Computed values

* ScHf3Ti2C (space group #160): anisotropic Eliashberg theory in PBEsol superconducting temperature by anisotropic Eliashberg theory 0.7 K
* MgGa2 (space group #63): anisotropic Eliashberg theory in PBEsol superconducting temperature by anisotropic Eliashberg theory 5.2 K
* Ra3Mg2Hg (space group #164): anisotropic Eliashberg theory in PBEsol superconducting temperature by anisotropic Eliashberg theory 0.0 K
* LiTiNb2In2 (space group #99): anisotropic Eliashberg theory in PBEsol superconducting temperature by anisotropic Eliashberg theory 3.1 K
* L21 ScNi2In: anisotropic Eliashberg theory in PBEsol superconducting temperature by anisotropic Eliashberg theory 0.0 K
* Y4CuS3 (space group #139): anisotropic Eliashberg theory in PBEsol superconducting temperature by anisotropic Eliashberg theory 0.3 K
* TiZnAl (space group #65): anisotropic Eliashberg theory in PBEsol superconducting temperature by anisotropic Eliashberg theory 0.0 K
* SrGeN (space group #129): anisotropic Eliashberg theory in PBEsol superconducting temperature by anisotropic Eliashberg theory 2.2 K
* Rh2PbBi (space group P-6m2): anisotropic Eliashberg theory in PBEsol superconducting temperature by anisotropic Eliashberg theory 0.1 K
* SrAu2Si2 (space group #129): anisotropic Eliashberg theory in PBEsol superconducting temperature by anisotropic Eliashberg theory 0.8 K
* NaLiAgSn (space group #216): anisotropic Eliashberg theory in PBEsol superconducting temperature by anisotropic Eliashberg theory 0.0 K
* La3Sb (space group Pm-3m): anisotropic Eliashberg theory in PBEsol superconducting temperature by anisotropic Eliashberg theory 4.5 K
* MoBeB (space group P-6m2): anisotropic Eliashberg theory in PBEsol superconducting temperature by anisotropic Eliashberg theory 0.1 K
* HfTaMo (space group #107): anisotropic Eliashberg theory in PBEsol superconducting temperature by anisotropic Eliashberg theory 7.3 K
* SrZnSi2 (space group #63): anisotropic Eliashberg theory in PBEsol superconducting temperature by anisotropic Eliashberg theory 1.2 K
* HfSb2 (space group #140): anisotropic Eliashberg theory in PBEsol superconducting temperature by anisotropic Eliashberg theory 0.0 K
* ScO (space group Fm-3m): anisotropic Eliashberg theory in PBEsol superconducting temperature by anisotropic Eliashberg theory 18.3 K
* KZn2As2 (space group #139): anisotropic Eliashberg theory in PBEsol superconducting temperature by anisotropic Eliashberg theory 0.1 K
* RaIn2Ga2 (space group #139): anisotropic Eliashberg theory in PBEsol superconducting temperature by anisotropic Eliashberg theory 0.0 K
* LaCoGe3 (space group #107): anisotropic Eliashberg theory in PBEsol superconducting temperature by anisotropic Eliashberg theory 0.0 K
* cubic ReO3 (space group Pm-3m): anisotropic Eliashberg theory in PBEsol superconducting temperature by anisotropic Eliashberg theory 0.0 K
* Sc2MgTl (space group Fm-3m): anisotropic Eliashberg theory in PBEsol superconducting temperature by anisotropic Eliashberg theory 0.0 K
* RaPt (space group #194): anisotropic Eliashberg theory in PBEsol superconducting temperature by anisotropic Eliashberg theory 0.0 K
* LaRhSi3 (space group #107): anisotropic Eliashberg theory in PBEsol superconducting temperature by anisotropic Eliashberg theory 1.0 K [experiment: superconducting temperature 2.7 K (tI10 (BaNiSn3 type))]
* BaSr2Ca (space group P4/mmm): anisotropic Eliashberg theory in PBEsol superconducting temperature by anisotropic Eliashberg theory 0.0 K
* LaCu2 (space group #191): anisotropic Eliashberg theory in PBEsol superconducting temperature by anisotropic Eliashberg theory 0.2 K
* SrSn5 (space group #71): anisotropic Eliashberg theory in PBEsol superconducting temperature by anisotropic Eliashberg theory 2.4 K
* B2 LaMg: anisotropic Eliashberg theory in PBEsol superconducting temperature by anisotropic Eliashberg theory 0.8 K
* Ti3C2As (space group #194): anisotropic Eliashberg theory in PBEsol superconducting temperature by anisotropic Eliashberg theory 7.1 K
* NaPd2Sb (space group #225): anisotropic Eliashberg theory in PBEsol superconducting temperature by anisotropic Eliashberg theory 1.9 K
* Ra3Sr (space group #221): anisotropic Eliashberg theory in PBEsol superconducting temperature by anisotropic Eliashberg theory 0.0 K
* SrRh6As4 (space group #187): anisotropic Eliashberg theory in PBEsol superconducting temperature by anisotropic Eliashberg theory 0.4 K